amorphous InGaZnO4, Zn atom (bonded to 4 O; to 5 O without the defect; 3.45 Å from the defect) at interstitial H (charge +1; as a hydroxyl; nearest metals Ga at 2.4 Å, Ga at 2.5 Å, Zn at 2.7 Å, Ga at 3.0 Å and Ga at 3.1 Å) by LAK on r²SCAN geometries (remark: such values missed their lab check; a learned potential made the glass) => quadrupole coupling C_Q of ⁶⁷Zn 23.0 MHz